First-principles data

We ran DFT-HSE06 on the (311) surface of MoO2 (Fm-3m) (8.9 Å film) and found that its ionization energy is 5.43 eV.